DFT results

r²SCAN+rVV10 predicts that the (11-1) surface of Cs12(HF)(SH)6(SeH)4Te [Pm] has a surface energy γ of 0.3 J/m^2.